DFT results

Compound; Space group; Functional; Remark; ω_max(Γ) [1/cm]
NaLuTe₂; R3̄m; r²SCAN; without LO-TO splitting; 160